Simulation summary

At the r2SCAN meta-GGA level, the (10-10) face of trigonal Cd₆SSe₅ (P31m) (19.2 Å thick layer) shows an ionization potential of 6.1 eV.